Task: estimate the RPBE result for monoclinic Pd3IrCo6 [No. 6] (remark: doubtful: it includes the strain energy of another functional's geometry).
Answer: E_form 0.14 eV/atom

Task: estimate the r²SCAN+rVV10 result for tetragonal chromium monoboride (remark: doubtful: it includes the strain energy of another functional's geometry).
Answer: E_form -0.41 eV/atom
As measured, CrB (orthorhombic, Cmcm) has a formation enthalpy of -75.4 kJ/mol.

Q: What does DFT (PBE) give for monoclinic ordered In0.5Ga0.5P0.25Sb0.75 [No. 8] (remark: doubtful: it includes the strain energy of another functional's geometry)?
A: The E_form is -0.11 eV/atom.

Q: What does PET-OMat-S (machine-learned potential) give for hexagonal ordered NiS0.5Se0.5 [No. 187]?
A: The E_form is -0.24 eV/atom.

Task: estimate the SevenNet-0 (machine-learned potential) result for tetragonal LiSbTe2 [No. 113] (remark: doubtful: it relaxed to a cell whose proportions differ from the given one's by over 8%).
Answer: E_form -0.43 eV/atom

Q: What does MACE-MPA-0 (machine-learned potential) give for tetragonal CaAu2O4 [No. 88]?
A: The E_form is -1.19 eV/atom.

Q: What does rev-vdW-DF2 give for cubic Nb3As [No. 223] (remark: doubtful: it includes the strain energy of another functional's geometry)?
A: The E_form is -0.34 eV/atom.

Task: estimate the PET-OMAD-S (machine-learned potential) result for orthorhombic Nb8CN5 [No. 21].
Answer: E_form -1.10 eV/atom

Q: What does MACE-MPA-0 (machine-learned potential) give for tetragonal YTi2S4I [No. 123] (remark: doubtful: it relaxed to a cell whose proportions differ from the given one's by over 8%)?
A: The E_form is -1.35 eV/atom.

Task: estimate the SevenNet-0 (machine-learned potential) result for hexagonal AuBeSb [No. 186] (remark: doubtful: it relaxed to a cell whose proportions differ from the given one's by over 8%).
Answer: E_form 0.02 eV/atom

Task: estimate the SevenNet-l3i5 (machine-learned potential) result for tetragonal SrLaCuO4 [No. 107].
Answer: E_form -2.24 eV/atom

Q: What does r²SCAN+D4 give for gamma-gallium selenide [No. 160]?
A: The E_form is -0.68 eV/atom.
In the lab, GaSe (phase not stated) shows a formation enthalpy of -35 kcal/mol (298 K, combustion calorimetry).

Q: What does SevenNet-0 (machine-learned potential) give for orthorhombic ordered In0.6Al0.4As0.8P0.2 [No. 44]?
A: The E_form is -0.34 eV/atom.

Task: estimate the DFT (PBE) result for MoSiO4 [Cmmm] (remark: doubtful: it includes the strain energy of another functional's geometry).
Answer: E_form -2.12 eV/atom

Task: estimate the MACE-MPA-0 (machine-learned potential) result for orthorhombic ordered Cd0.8Zn0.2Te [No. 44].
Answer: E_form -0.49 eV/atom

Task: estimate the DFT (LDA) result for TaNbN2 [P-6].
Answer: E_form -1.82 eV/atom

Q: What does PET-OMat-S (machine-learned potential) give for orthorhombic dicobalt phosphide [No. 62]?
A: The E_form is -0.53 eV/atom.
Experimentally, it has a formation enthalpy of -45 kcal/mol (298 K).

Q: What does AM05 give for trigonal ordered Si0.5Ge0.25Sn0.25 [No. 156] (remark: doubtful: it includes the strain energy of another functional's geometry)?
A: The E_form is 0.13 eV/atom.

Task: estimate the DFT (PBE) result for trigonal Ti5NbN6 [No. 164].
Answer: E_form -1.62 eV/atom

Q: What does WC give for CdHgZnTe3 [Imm2] (remark: doubtful: it includes the strain energy of another functional's geometry)?
A: The E_form is -0.23 eV/atom.

Task: estimate the DFT (PBE) result for Ge4SSeTe2 [Pmm2].
Answer: E_form -0.13 eV/atom

Q: What does DFT (r2SCAN) give for monoclinic YScIn2N4 [No. 8]?
A: The E_form is -1.01 eV/atom.

Task: estimate the DFT (r2SCAN) result for cubic germanium telluride [No. 225] (remark: doubtful: it includes the strain energy of another functional's geometry).
Answer: E_form 0.00 eV/atom
In the lab, GeTe (R3m) shows a formation enthalpy of -7.8 kcal/mol (298 K).

Q: What does DFT (r2SCAN) give for MgCdZn2O4 [Amm2] (remark: doubtful: it includes the strain energy of another functional's geometry)?
A: The E_form is -1.76 eV/atom.

Q: What does DFT (PBE) give for rhombohedral ordered In0.6Ga0.2Al0.2P [No. 160] (remark: doubtful: it includes the strain energy of another functional's geometry)?
A: The E_form is -0.32 eV/atom.

Q: What does PBE+D3(BJ) give for trigonal hafnium oxide [No. 164]?
A: The E_form is -3.36 eV/atom.
When HfO2 (phase not stated) is measured, the formation enthalpy is -273.6 kcal/mol (298.15 K, combustion calorimetry).

Task: estimate the SevenNet-l3i5 (machine-learned potential) result for monoclinic RuNiGeSi [No. 4].
Answer: E_form -0.45 eV/atom

Task: estimate the DFT (PBE) result for cubic Sr6N2BiSb [No. 225].
Answer: E_form -0.90 eV/atom

Q: What does r²SCAN+SOC give for tetragonal Na3Sn [No. 139] (remark: doubtful: it includes the strain energy of another functional's geometry)?
A: The E_form is -0.19 eV/atom.

Task: estimate the PBE+D3(BJ) result for BiSbS3 [P21/m].
Answer: E_form -0.42 eV/atom

Task: estimate the DFT (r2SCAN) result for cubic ordered Mg0.5Cd0.5In2S4 [No. 216].
Answer: E_form -0.93 eV/atom

Task: estimate the DFT (PBEsol) result for Pd2NiIr5Si8 [Cm].
Answer: E_form -0.73 eV/atom